formula & symmetry & case & functional & largest single-atom μ$_{orb}$ (magnitude) [μB] \\
\hline
tetragonal Cr$_{5}$Ir & P4/mmm & at 2 GPa & PBEsol+SOC & 0.011 \\